First-principles data

Within SCC-DFTB (tight binding), 4H-silver in P63/mmc, #194 (uniaxial strain ε = -0.75% along [1-100]) is found to have a lowest Γ-point phonon frequency excluding acoustic modes (imaginary reported as negative) of 31.60 cm^-1.
Within MACE-MPA-0+D3(BJ) (machine-learned potential), SnSiO4 in P-3m1, #164 is found to have a lowest Γ-point phonon frequency excluding acoustic modes (imaginary reported as negative) of -239.1 cm^-1.
Within PBE, FeB-type titanium monosilicide in Pnma, #62 (+3% [010] uniaxial strain, lateral dimensions fixed) is found to have a lowest Γ-point phonon frequency excluding acoustic modes (imaginary reported as negative) of 165.6 cm^-1.
A sheet of MoSe2 (+2.4% uniaxial strain in its plane, at right angles to a shortest lattice vector) was studied in PBE, where its lowest Γ-point phonon frequency excluding acoustic modes (imaginary reported as negative) equals 159.4 cm^-1.
Na3Bi2PS6 in P-3m1 was studied in MACE-MPA-0 (machine-learned potential), where its lowest Γ-point phonon frequency excluding acoustic modes (imaginary reported as negative) equals -244.3 cm^-1.
Within optB88-vdW, CdCl2 in R-3m (+4.5% shear strain between [1-100] and [0001]) is found to have a lowest Γ-point phonon frequency excluding acoustic modes (imaginary reported as negative) of 125.5 cm^-1.
Within PBE, HfC (hafnium carbide) in P3m1, #156 (remark: doubtful) is found to have a lowest Γ-point phonon frequency excluding acoustic modes (imaginary reported as negative) of -177.2 cm^-1.
Within BLYP, TiO2 (titanium dioxide) in P42/nmc, #137 (at a pressure of 8 GPa) is found to have a lowest Γ-point phonon frequency excluding acoustic modes (imaginary reported as negative) of -94.99 cm^-1.
Within PBEsol, InGaO3 in R3m, #160 is found to have a lowest Γ-point phonon frequency excluding acoustic modes (imaginary reported as negative) of 126.5 cm^-1, an orientationally averaged electronic relative permittivity εr,∞ of 4.623 and a static refractive index n(0) averaged over directions of 2.150.
Within CHGNet 0.3.0 (machine-learned potential), L12 ScPt3 in Pm-3m is found to have a lowest Γ-point phonon frequency excluding acoustic modes (imaginary reported as negative) of 71.05 cm^-1.
Within SevenNet-0 (machine-learned potential), FeMo7 in Im-3m, #229 is found to have a lowest Γ-point phonon frequency excluding acoustic modes (imaginary reported as negative) of 71.81 cm^-1.
cubic zirconium nitride (-0.75% (001) biaxial strain) was studied in PET-MAD-S 1.6 (machine-learned potential), where its lowest Γ-point phonon frequency excluding acoustic modes (imaginary reported as negative) equals 470.1 cm^-1.